{"compound": "NH2NH* → NHNH* + H* on Ru(0001)", "method": "RPBE//rev-vdW-DF2", "remark": "not checked against measurements", "ΔEr (each adsorbed species calculated separately) [eV]": 0.05}
{"compound": "bare Mo(110)", "system": "reaction BuCN → C5H8N* + H* (by C-H scission; BuCN = pentanenitrile), 1.12 nm² cell", "method": "rev-vdW-DF2//r2SCAN+rVV10", "remark": "not checked against measurements", "ΔE_rxn (separated reactants → adsorbed products, surface annealed) [eV]": -3.53}